DFT results

At the RPBE on rescaled r2SCAN geometries level, an unsupported nanowire of diameter 1.01 nm with its axis along [100], made of cubic molybdenum (space group No. 229) (16 atoms/cell) shows a N(EF) of 1.14 states/(eV atom).
At the HSE06 ΔSCF on r2SCAN geometries level, an In atom (neighbours O at 2.16, 2.21, 2.23, 2.24 and 2.37 Å; H at 1.87 Å; nearest metal Ga at 3.12 Å; 1.87 Å from the defect) at interstitial H (charge -1; as H on metal; nearest metals In at 1.9 Å, In at 2.0 Å, Ga at 2.8 Å, Ga at 3.0 Å and In at 3.5 Å) in amorphous InGaZnO_x (In/Ga/Zn molar ratio 3/2/1) (remark: not checked against measurements; a learned potential made the glass; the structure isn't a minimum in HSE06; usually not the lowest form at this charge; without the cell's charged background, about 0.2 eV higher per unit of positive charge) shows a core-electron binding energy shift ΔCEBE of In 3d from the In mean in the defect-free film of 0.03 eV.